Calculations on Ca3SnSe4 in P4/mmm with r2SCAN yield an enthalpy of formation of -1.8 eV per atom.

Calculations on the (100) surface plane of Nb3N in Pnma (8.2 Å thick film) with HISS+SOC (remark: doubtful: it includes the strain energy of another functional's geometry) yield a specific surface energy of 2.6 J/m2.

With LDA, we obtain for Ga substituting for Pb (site 2 of 3) in Pb3Sn2HgTe6 in Pm (1 in 6) (remark: doubtful: it includes the strain energy of another functional's geometry) a substitution energy E_sub of 0.5 eV.

Calculations on the (110) surface plane of RhCo2Al3 in P4/mmm (6.1 Å thick film) with r2SCAN (remark: doubtful) yield an electron work function of 4.9 eV.

Calculations on TiNbZn6 in P4/mmm with BEEF-vdW yield a D(E) averaged from about 0.4 eV below to about 0.4 eV above EF of 0.566 states/eV per atom.

Calculations on Ca substituting for In in wolframite InTaO4 in P2/c (1 in 4) with HSE06 (remark: doubtful: it includes the strain energy of another functional's geometry) yield a substitution energy E_sub of -0.4 eV.

Calculations on the neutral Al vacancy (VAl) in MgAl2GeN4 in I-42m (40-atom simulation cell) with PBEsol yield a net spin magnetic moment per cell of 3 μ_B and a highest spin moment of any atom of 0.470 μ_B.

With PBEsol+DMFT, we obtain for ZrIr2Co in C2/m a largest persistent d-electron local moment in the paramagnet of 0.414 μ_B, a largest instantaneous d-shell moment m_inst of 1.522 μ_B and a quasiparticle mass renormalization of 1.365.